Within HSE, a germanium–germanium defect pair (Ge_Al–Ge_Al) in corundum (aluminum oxide) (charge -1, spin 1/2, about C1 symmetry, nucleus: Ge with 6 O at 2.05 to 2.31 Å, part of the defect, 3.43 Å from the atom with the most spin) (remark: this charge is never the stable one; the isotropic part lacks core polarization) is found to have a principal ⁷³Ge hyperfine value (smallest in size) of -5.14 MHz, a principal ⁷³Ge hyperfine value (middle in size) of -5.20 MHz and a principal ⁷³Ge hyperfine value (largest in size) of -5.36 MHz.
A carbon–vacancy defect pair (C_As–v_B) in zinc-blende boron arsenide (charge 0, C3v symmetry, local vibrational mode: the highest of 5, 2-fold degenerate) was studied in r²SCAN (remark: a nearby empty level may soften the modes too much; another spin is lower in r2SCAN), where its harmonic wavenumber equals 883 cm-1, its harmonic wavenumber (64-site cell, one k-point) equals 905 cm-1 and its harmonic wavenumber (¹³C in place of ¹²C at the defect's C) equals 863 cm-1.
A C atom (in C2H6Ga; bonded to 3 H and Ga, and to Ta of the surface) of the adsorbed product of the step GaMe3 → GaMe2* + Me* on clean Ta(110) surface (adsorbed at an areal density of 0.81/nm²) was studied in RPBE ΔSCF on r2SCAN+rVV10 geometries (remark: its lab check passed, but had no case like this; the product may have lower forms), where its core-level C 1s binding energy (from the Fermi level, calibrated to one measured line) equals 283.68 eV.
a Na adatom on Cu(110) was studied in r2SCAN+rVV10, where its energy change on exchange with a surface atom equals 0.704 eV.
Within r²SCAN, barium substituting for aluminum in Al8SbAs7 (space group F-43m) (ordered-alloy host, Wyckoff position 16e, coordinated by 4 As atoms (mean bond length 2.48 Å)) is found to have a distance from the Ba atom to its nearest neighbour, As (charge 0) of 2.96 Å, a displacement of the Ba atom from the lattice site (charge 0) of 0.85 Å, a distance from the Ba atom to its nearest neighbour, As (charge -1) of 2.99 Å and a displacement of the Ba atom from the lattice site (charge -1) of 0.48 Å.
Within rev-vdW-DF2, a parallel bilayer of MgBr2 on HfSe2 sliding from AbC AbC to AbC BcA stacking (sites lettered from the bottom, anions in capitals, strained to a common lattice) (remark: not checked against measurements; sensitive to the choice of valence shells) is found to have an interlayer binding energy (in AbC AbC stacking) of 15.40 meV/Å², a sliding barrier (out of AbC AbC stacking) of 17.77 meV per unit cell, a sliding barrier per area (out of AbC AbC stacking) of 1.445 meV/Å², a sliding barrier (out of AbC BcA stacking) of 6.80 meV per unit cell and a peak interlayer shear stress (out of AbC AbC stacking) of 299 MPa.
An O atom (of a hydroxyl; neighbours Zn at 2.01 Å (which has 4 O), Zn at 2.04 Å (4 O), Zn at 2.05 Å (4 O); H at 0.969 Å; 0.97 Å from the defect) at interstitial H (charge +1; as a hydroxyl; nearest metals Zn at 2.4 Å, Zn at 2.5 Å, Zn at 2.6 Å, Zn at 3.2 Å and Zn at 3.2 Å) in amorphous Ga-Zn oxide (Ga:Zn = 1:2) was studied in LAK ΔSCF on r2SCAN geometries (remark: a learned potential made the glass; without the cell's charged background, about 0.2 eV higher per unit of positive charge), where its core-level O 1s binding-energy shift (relative to its element's mean in the defect-free film) equals 1.89 eV.
A surface Hf atom (bonded to 5 O and 2 F, and to N of the adsorbate; 1.3 Å below the adsorbate-free surface's top heavy atom) beside intact adsorbed N2H4 on fluorinated monoclinic HfO2(001), with 7.6 bridging F per nm² (coverage 0.95 per nm²) was studied in HSE06 ΔSCF on r2SCAN+rVV10 geometries (remark: its lab check passed, but had no case like this; one of several forms of this termination; the surface is metastable, as it has a lower form; less sure for a transition metal in a compound), where its core-level Hf 4f7/2 binding-energy shift (relative to the substrate's own line) equals 0.41 eV.
Within r²SCAN, an O atom (bonded to 1 In, 1 Ga and 1 Zn; 2.90 Å from the defect) at interstitial H (charge -1; as a hydroxyl; nearest metals Zn at 2.6 Å, In at 2.9 Å, In at 2.9 Å, Ga at 3.0 Å and In at 3.1 Å) in amorphous In-Ga-Zn-O (In:Ga:Zn = 3:1:1) (remark: such values missed their lab check; a learned potential made the glass; it may ionize in a larger cell; metals trap two of the electrons, and in HSE06 such forms are almost never as stable as charge +1) is found to have a quadrupole coupling C_Q of ¹⁷O of 3.07 MHz and a field-gradient asymmetry η of 0.88.
an H at an O vacancy site in amorphous Sn Zn oxide with Sn and Zn in the atomic ratio 2:1 (mean of the values at the individual sites) was studied in HSE06 (relaxed in HSE06) + transition-state theory with r2SCAN prefactors (remark: a learned potential made the glass; not checked against measurements; in r2SCAN it would probably ionise first at some sites), where its log10 of the lowest-barrier hop's rate per second (charge +1, from H on metal to a hydroxyl, at 100 °C) equals -0.3, its log10 of the lowest-barrier hop's rate per second (charge +1, from H on metal to a hydroxyl, at 250 °C) equals 3.6 and its log10 of the lowest-barrier hop's rate per second (charge +1, from H on metal to a hydroxyl, at 400 °C) equals 5.8.
An O atom (bonded to 1 In and 2 Ga; 2.95 Å from the defect) at an O vacancy holding two H (charge +2; as one H on metal and a hydroxyl; the missing O was bonded to 3 Ga; nearest metals Ga at 1.9 Å, Ga at 2.0 Å, Ga at 2.4 Å, In at 3.3 Å and Ga at 3.3 Å) in amorphous In-Ga oxide (In:Ga = 1:1) was studied in LAK on r2SCAN geometries (remark: such values missed their lab check; a learned potential made the glass), where its quadrupole coupling C_Q of ¹⁷O equals 5.36 MHz.
A magnesium–lithium defect pair (Mg_Ga–Li_i) in zinc-blende gallium arsenide (charge 0, C2v symmetry, local vibrational mode: the 3rd highest of 6) was studied in r²SCAN, where its share of the mode's kinetic energy (on the defect's Li) equals 0.82, its share of the mode's kinetic energy (on an As 2.52 Å from the defect's Li) equals 0.04, its share of the mode's kinetic energy (on an As 2.51 Å from the defect's Li) equals 0.04, its share of the mode's kinetic energy (on the defect's Mg) equals 0.04 and its angle of the motion from a ⟨110⟩ direction (for the defect's Li) equals 2 degrees.
a V_O–NH complex near the o-HfO2(100)/a-SiO2 interface (in orthorhombic HfO2, 0.3 Å from interface 1) was studied in HSE (remark: one site in one model; the passivant doesn't stay bonded at the defect; its depth differs with its charge; this method missed its lab check), where its isotropic N-14 hyperfine coupling of the atom with the most spin (charge state +3) equals 30.6 MHz.
the reaction CH3CH2I* → CH3CHI* + H* on Ru(0001) precovered with 9.8 CO per nm² (1.02 nm² cell) was studied in optB88-vdW//rev-vdW-DF2 (remark: the same calculation in rev-vdW-DF2 missed its lab check on clean surfaces' barriers; an adsorbed state may be short-lived; further bonds break past the saddle), where its reverse activation barrier from the separately adsorbed products equals 0.47 eV.
Within r2SCAN with semicore states, a Ga atom (bonded to 5 O at 1.84 to 2.08 Å) in amorphous In-Ga-Zn-O (In:Ga:Zn = 1:4:1) (defect-free, melt-quenched sample 8) (remark: such values missed their lab check; a learned potential made the glass) is found to have a quadrupole coupling C_Q of ⁷¹Ga of -18.9 MHz.
A surface Si atom (bonded to O and 2 Ge, and to 2 O of the adsorbate; 0.8 Å below the adsorbate-free surface's top heavy atom) beside intact adsorbed RuO4 on Si0.5Ge0.5(100) with every Si–Ge dimer saturated by OH (on Si) and H (on Ge), adjacent dimers in a row oppositely oriented (adsorbed at an areal density of 0.82/nm²) was studied in r2SCAN ΔSCF on r2SCAN+rVV10 geometries (remark: its lab check passed, but had no case like this; one random arrangement of the alloy; at best metastable, as a reacted form is lower; a bond of the surface opens), where its core-level Si 2p3/2 binding energy (from the vacuum level of the adsorbate-free surface, calibrated to one measured line) equals 105.44 eV, its core-level Si 2p3/2 binding-energy shift (relative to the substrate's own line) equals 1.81 eV, its initial-state part of the Si 2p3/2 shift (relative to the substrate's own line) equals 1.08 eV and its final-state (screening) part of the Si 2p3/2 shift (relative to the substrate's own line) equals 0.73 eV.
Mn replacing Sc at the Σ = 11 (113)[1-10] symmetrical tilt grain boundary in Cu3Au-type Al3Sc (solute coverage of 0.9 nm⁻²) was studied in LDA + Landauer transport (remark: the same calculation in r2SCAN missed its lab check on pure metals' clean boundaries; what a magnetic solute adds depends strongly on the functional; may not be converged), where its specific resistance of one spin channel alone (spin up) equals 3.46 fΩ m² and its specific resistance of one spin channel alone (spin down) equals 3.46 fΩ m².
Within PBE0-D3(BJ)//ωB97X-D3(BJ), the gas-phase protolysis Rh(CH2CHCH2)(CO)2 + PH3 → Rh(PH2)(CO)2 + CH3CHCH2 (remark: the same calculation in ωB97M-V missed its lab check on transition metals' reaction enthalpies) is found to have a reaction enthalpy at 298 K of 64.2 kJ/mol.
Ge on Al's site next to Y on Al's site in wurtzite AlN (space group P63mc) (charge 0, spin 1/2, about C1 symmetry, nucleus: Al with 4 N at 1.87 to 1.90 Å, 3.17 Å from the atom with the most spin) was studied in HSE (remark: this charge is never the stable one; the isotropic part lacks core polarization), where its isotropic ²⁷Al hyperfine coupling a equals 20.5 MHz and its axial ²⁷Al hyperfine coupling b (A∥ = a + 2b) equals 1.66 MHz.
Within PBEsol on HSE06 geometries, interstitial H (charge -1; 0.9 Å into the Si from the Si/SiO2 interface at the channel's upper face; nearest its centre are H at 0.0 Å, Si at 1.6 Å and O at 2.3 Å) in a stack of film of HfO2 on SiO2-covered Si(001) (remark: atoms' shifts narrowly missed their lab check; one small model of the interface) is found to have an initial-state Si 2p binding-energy shift caused by the defect (mean over 2 atoms 3.0 Å from the defect's centre) of -0.40 eV, an initial-state Si 2p binding-energy shift caused by the defect (one atom 3.2 Å from the defect's centre) of -0.27 eV, an initial-state Si 2p binding-energy shift caused by the defect (one atom 3.3 Å from the defect's centre) of -0.27 eV, an initial-state O 1s binding-energy shift caused by the defect (one atom 3.3 Å from the defect's centre) of -1.02 eV, an initial-state Si 2p binding-energy shift caused by the defect (one atom 3.4 Å from the defect's centre) of -0.50 eV and an initial-state Si 2p binding-energy shift caused by the defect (one atom 3.6 Å from the defect's centre) of -0.25 eV.
Ti(CH3CH(CH3)O)4(g) + 4 SiH2I2(g) → TiSi2(s) + 2 SiI4↑ + 4 CH3C(CH3)O↑ + 6 H2↑ was studied in RPBE//rev-vdW-DF2 (remark: this method missed its lab check, putting depositions too far uphill), where its electronic reaction energy equals 4.65 eV, its reaction free energy with each gas at 1 bar (200 °C) equals -0.51 eV, its reaction free energy with each gas at 1 bar (300 °C) equals -1.42 eV and its reaction free energy with each gas at 1 bar (400 °C) equals -2.33 eV.
An In atom (neighbours O at 2.15, 2.19, 2.20, 2.24 and 2.28 Å; H at 1.91 Å; nearest metal Zn at 3.14 Å; 1.91 Å from the defect) at an O vacancy holding two H (charge +2; as one H on metal and a hydroxyl; the missing O was bonded to 3 In; nearest metals In at 1.9 Å, In at 2.3 Å, In at 2.7 Å, Zn at 3.3 Å and Zn at 3.4 Å) in amorphous indium zinc oxide with an atomic In:Zn ratio of 1:1 was studied in LAK on r2SCAN geometries (remark: such values missed their lab check, which had only other elements; a learned potential made the glass; includes a lasting rearrangement of the glass; the sign means little, as η is near 1), where its quadrupole coupling C_Q of ¹¹⁵In equals -131 MHz and its field-gradient asymmetry η equals 0.95.
the transition state in the aqueous cleavage of the Cd-Se bond of Cd(OH)(H2O)2-SeH (a cluster model of CdSe) by H3PO4 (3 further explicit waters, etchant at 1 mol/L, direct path with no adduct; at this point: 2 Cd-O bonds form and Cd-Se breaks) was studied in B3LYP-D4/C-PCM, where its Cd-Se distance (bond to the leaving group) equals 3.315 Å and its magnitude of the imaginary frequency equals 66 cm-1.
Within r2SCAN+rVV10, the removal of one surface atom as ZrF4(g) on fluorinated monoclinic ZrO2(001), with 7.5 bridging F per nm², after replacing 1.9 O per nm² by 2 F each (1.07 nm² cell) (remark: not checked against measurements; a rebuilt layer, which a real surface needn't reach; an upper bound) is found to have a removal energy (at the easiest site found, with any ligands taken from the surface) of 4.66 eV.